First-principles data

Within PET-OMat-S (machine-learned potential), the hafnium titanium nitride HfTiN (Pmn21) is found to have a GH of 106.0 GPa and an aggregate Young's modulus Y (VRH) of 267.5 GPa.

Within MACE-MPA-0 (machine-learned potential), the yttrium indium aluminum oxide Y2InAlO6 (R3) is found to have a GH of 66.81 GPa, an aggregate Young's modulus Y (VRH) of 175.7 GPa, a c11 of 276.2 GPa, a c12 of 139.0 GPa, a c13 of 94.88 GPa and a c33 of 231.7 GPa.

In the lab, Sn (Fd-3m) shows a C11 of 69 GPa (semiconducting form), a C12 of 29.3 GPa (semiconducting form) and a C44 of 36.2 GPa (gray tin, 300 K). In the lab, Sn (I41/amd) shows a shear modulus of 20 GPa and a Young's modulus of 55 GPa (polycrystal, rolled). α-Sn (Fd-3m) was studied in GFN1-xTB (tight binding), where its GH equals 17.58 GPa, its aggregate Young's modulus Y (VRH) equals 47.97 GPa, its c11 equals 74.61 GPa, its c12 equals 50.91 GPa and its c44 equals 22.91 GPa.

Within GFN1-xTB (tight binding), the cobalt platinum nickel silicide CoPtNi6Si8 (Pm) (remark: doubtful: it relaxed to a cell whose proportions differ from the given one's by over 8%) is found to have a GH of 35.60 GPa, an aggregate Young's modulus Y (VRH) of 96.17 GPa, a highest phonon frequency at q = 0 for the cell used in the calculation of 346.6 cm⁻¹, a Hill-averaged Poisson ratio of 0.351, a speed of sound (longitudinal, polycrystalline) of 5.000 km/s and an isotropic aggregate VS of 2.397 km/s.

Within PET-OMat-S+D3(BJ) (machine-learned potential), Li3PSeS3 (Cm) is found to have a GH of 13.01 GPa, an aggregate Young's modulus Y (VRH) of 34.93 GPa, a highest phonon frequency at q = 0 for the cell used in the calculation of 528.8 cm⁻¹ and a mixing enthalpy with respect to I-42m Li3PS4 and I-42m Li3PSe4 of 2.138 meV/atom.

Within PBE, Mg6As2BiSb (Fmm2) is found to have a GH of 18.68 GPa, an aggregate Young's modulus Y (VRH) of 48.16 GPa, a highest phonon frequency at q = 0 for the cell used in the calculation of 304.6 cm⁻¹ and a mixing enthalpy with respect to Pmm2 Mg3AsSb and Pmm2 Mg3AsBi of -0.169 meV/atom.

the cobalt nickel oxide CoNiO3 (R3c) was studied in SevenNet-l3i5 (machine-learned potential), where its GH equals 38.02 GPa, its aggregate Young's modulus Y (VRH) equals 106.3 GPa, its highest phonon frequency at q = 0 for the cell used in the calculation equals 388.7 cm⁻¹, its mixing enthalpy with respect to R-3c Ni2O3 and R-3c Co2O3 equals -23.91 meV/atom, its Hill-averaged Poisson ratio equals 0.398 and its speed of sound (longitudinal, polycrystalline) equals 6.135 km/s.

As measured, TaC (Fm-3m) has a shear modulus of 220 GPa (B1, 300 K), a Young's modulus of 560 GPa, a C11 of 595 GPa (B1, single crystal, ultrasonics), a C12 of 150 GPa (B1, single crystal, neutron data) and a C44 of 153 GPa (B1, single crystal, ultrasonics). Within PET-MAD-S 1.6 (machine-learned potential), rock-salt TaC (Fm-3m) is found to have a GH of 141.7 GPa, an aggregate Young's modulus Y (VRH) of 358.8 GPa, a c11 of 619.2 GPa, a c12 of 73.54 GPa and a c44 of 88.43 GPa.

Within PET-OMat-S (machine-learned potential), Ga2InAl2P3As2 (Cm) is found to have a GH of 39.87 GPa, an aggregate Young's modulus Y (VRH) of 100.0 GPa, a highest phonon frequency at q = 0 for the cell used in the calculation of 411.0 cm⁻¹ and a mixing enthalpy with respect to Cm In3Ga2P3As2 and Cm Al3Ga2P3As2 of 5.399 meV/atom.

Within PET-OMat-S (machine-learned potential), Al6PSb4As (Pm) is found to have a GH of 30.95 GPa, an aggregate Young's modulus Y (VRH) of 78.22 GPa, a highest phonon frequency at q = 0 for the cell used in the calculation of 384.2 cm⁻¹, a mixing enthalpy with respect to Pm Al6PAs5 and Pm Al6PSb5 of 13.87 meV/atom, a Hill-averaged Poisson ratio of 0.264 and an estimated Vickers hardness (empirical correlation) of 4.673 GPa.

the platinum palladium nickel silicide PtPd2NiSi4 (Pm) was studied in PET-OMat-S (machine-learned potential), where its GH equals 58.23 GPa, its aggregate Young's modulus Y (VRH) equals 155.0 GPa and its highest phonon frequency at q = 0 for the cell used in the calculation equals 404.4 cm⁻¹.

Cd2SeTe (P3m1) was studied in PET-OMat-S (machine-learned potential), where its GH equals 13.72 GPa, its aggregate Young's modulus Y (VRH) equals 36.80 GPa, its c11 equals 58.19 GPa, its c12 equals 31.64 GPa, its c13 equals 25.69 GPa and its c33 equals 65.40 GPa.

Within revPBE, SiC3 (P-4m2) is found to have a GH of 257.7 GPa, an aggregate Young's modulus Y (VRH) of 586.5 GPa, a Hill-averaged Poisson ratio of 0.138, a speed of sound (longitudinal, polycrystalline) of 13.70 km/s, an isotropic aggregate VS of 8.877 km/s and a θD^el of 1441 K.

Within PET-OMAD-S (machine-learned potential), GeCSi10 (Cm) is found to have a GH of 56.02 GPa, an aggregate Young's modulus Y (VRH) of 140.4 GPa, a highest phonon frequency at q = 0 for the cell used in the calculation of 677.0 cm⁻¹, a Hill-averaged Poisson ratio of 0.253, an estimated Vickers hardness (empirical correlation) of 8.460 GPa and a speed of sound (longitudinal, polycrystalline) of 7.855 km/s.

Within PET-OMAD-S+D3(BJ) (machine-learned potential), AlIn6P2As5 (Cm) is found to have a GH of 27.50 GPa, an aggregate Young's modulus Y (VRH) of 72.11 GPa, a Hill-averaged Poisson ratio of 0.311 and an estimated Vickers hardness (empirical correlation) of 4.153 GPa.

Within SevenNet-l3i5 (machine-learned potential), the cobalt nickel boride CoNiB (Ima2) is found to have a GH of 102.0 GPa, an aggregate Young's modulus Y (VRH) of 270.5 GPa, a Hill-averaged Poisson ratio of 0.325, a speed of sound (longitudinal, polycrystalline) of 6.936 km/s, an isotropic aggregate VS of 3.531 km/s and a θD^el of 573.1 K.

Within MACE-MPA-0 (machine-learned potential), Pt2SiGe (Pmc21) is found to have a GH of 52.47 GPa, an aggregate Young's modulus Y (VRH) of 142.4 GPa, a highest phonon frequency at q = 0 for the cell used in the calculation of 357.6 cm⁻¹ and a mixing enthalpy with respect to Pnma PtSi and Pnma PtGe of 19.21 meV/atom.

Within MACE-MPA-0 (machine-learned potential), Al3NP2 (Pm) is found to have a GH of 47.13 GPa, an aggregate Young's modulus Y (VRH) of 123.1 GPa, a highest phonon frequency at q = 0 for the cell used in the calculation of 603.5 cm⁻¹, a Hill-averaged Poisson ratio of 0.305, an estimated Vickers hardness (empirical correlation) of 7.117 GPa and a speed of sound (longitudinal, polycrystalline) of 8.031 km/s.

Within PET-OMat-S (machine-learned potential), Sn2GeSi9 (Cm) is found to have a GH of 46.32 GPa, an aggregate Young's modulus Y (VRH) of 114.3 GPa, a highest phonon frequency at q = 0 for the cell used in the calculation of 461.9 cm⁻¹, a mixing enthalpy with respect to R3m GeSi3 and R3m SnSi3 of -0.376 meV/atom, a Hill-averaged Poisson ratio of 0.234 and an estimated Vickers hardness (empirical correlation) of 6.994 GPa.

Cd4Te3Se (P-43m) was studied in PBE+D3(BJ), where its GH equals 12.08 GPa, its aggregate Young's modulus Y (VRH) equals 33.05 GPa, its mixing enthalpy with respect to F-43m CdTe and F-43m CdSe equals 9.379 meV/atom, its Hill-averaged Poisson ratio equals 0.368, its speed of sound (longitudinal, polycrystalline) equals 3.199 km/s and its isotropic aggregate VS equals 1.464 km/s.

Within PET-OMat-S (machine-learned potential), the cobalt carbide Co4C (Pm-3m) is found to have a GH of 85.28 GPa, an aggregate Young's modulus Y (VRH) of 226.1 GPa, a c11 of 393.1 GPa, a c12 of 127.7 GPa and a c44 of 62.94 GPa.

intermetallic Ag3CuSn2 (Immm) was studied in PET-OMat-S (machine-learned potential), where its GH equals 22.38 GPa, its aggregate Young's modulus Y (VRH) equals 60.78 GPa, its Hill-averaged Poisson ratio equals 0.358, its speed of sound (longitudinal, polycrystalline) equals 3.416 km/s, its isotropic aggregate VS equals 1.608 km/s and its θD^el equals 198.6 K.

Within PET-MAD-S 1.6 (machine-learned potential), MoW3Ge3Si5 (Cm) is found to have a GH of 156.0 GPa, an aggregate Young's modulus Y (VRH) of 366.9 GPa and a Hill-averaged Poisson ratio of 0.176.

the indium gallium arsenide InGa4As5 (R3m) was studied in MACE-MPA-0 (machine-learned potential), where its GH equals 26.94 GPa, its aggregate Young's modulus Y (VRH) equals 69.92 GPa, its c11 equals 101.1 GPa, its c12 equals 38.23 GPa, its c13 equals 31.10 GPa and its c33 equals 115.2 GPa.